YZrIn₄ (#216); DFT-PBEsol; lowest optical phonon at the zone centre (negative if imaginary): -28.73 cm⁻¹
Ni5SiAs (P4/mmm), +1% uniaxial strain along [001]; PET-OMat-S (machine-learned potential); lowest optical phonon at the zone centre (negative if imaginary): 137.0 cm⁻¹
Se (#4); rVV10; lowest optical phonon at the zone centre (negative if imaginary): 49.88 cm⁻¹
α′-Ag₃In; PET-OMat-S (machine-learned potential); lowest optical phonon at the zone centre (negative if imaginary): 84.50 cm⁻¹
LiZn2GaO4 (I-42m); PET-MAD-S 1.6 (machine-learned potential); lowest optical phonon at the zone centre (negative if imaginary): 155.3 cm⁻¹; mean lattice thermal conductivity at 300 K: 24.16 W/(m K); lattice thermal conductivity across the c axis at 300 K: 23.25 W/(m K); lattice thermal conductivity along the c axis at 300 K: 25.98 W/(m K); mean lattice thermal conductivity at 300 K with a single isotope of each element: 25.69 W/(m K)
MgZnO2 (P4/nmm), at 1.5 GPa; DFT-PBEsol; lowest optical phonon at the zone centre (negative if imaginary): 123.9 cm⁻¹; mean lattice thermal conductivity at 300 K: 14.56 W/(m K); lattice thermal conductivity across the c axis at 300 K: 16.24 W/(m K); lattice thermal conductivity along the c axis at 300 K: 11.22 W/(m K); mean lattice thermal conductivity at 300 K with a single isotope of each element: 14.84 W/(m K)
TiAl3-type NbGa₃; DFT-PBEsol; lowest optical phonon at the zone centre (negative if imaginary): 88.96 cm⁻¹; resistivity from phonons at 300 K (in the basal plane): 24.33 μΩ cm; resistivity from phonons at 300 K (along c): 24.09 μΩ cm; electron-phonon coupling constant λ: 0.123; electrons' mean free path at 300 K: 25.37 nm
ordered Cd₀.₆Zn₀.₄S₀.₈Te₀.₂ (#160); PET-MAD-S 1.6 (machine-learned potential); lowest optical phonon at the zone centre (negative if imaginary): 28.87 cm⁻¹; mean lattice thermal conductivity at 300 K: 6.207 W/(m K); lattice thermal conductivity across the c axis at 300 K: 6.813 W/(m K); lattice thermal conductivity along the c axis at 300 K: 4.996 W/(m K); mean lattice thermal conductivity at 300 K with a single isotope of each element: 6.385 W/(m K)
Na5BiF8 (C2/m); DFT-PBEsol (remark: doubtful: it relaxed to a cell whose proportions differ from the given one's by over 8%); lowest optical phonon at the zone centre (negative if imaginary): 43.74 cm⁻¹; mean electronic relative permittivity: 2.052; long-wavelength refractive index (mean over directions): 1.432
ordered In₀.₂Al₀.₈Sb₀.₆As₀.₄ (#160), with the lattice vectors of GaAl₄Sb₃As₂; SevenNet-0 (machine-learned potential); lowest optical phonon at the zone centre (negative if imaginary): 32.58 cm⁻¹
NaAlPH (#186); DFT-HSE06; lowest optical phonon at the zone centre (negative if imaginary): 79.04 cm⁻¹
MnFeS₂ (#115); rVV10 (remark: doubtful); lowest optical phonon at the zone centre (negative if imaginary): 178.1 cm⁻¹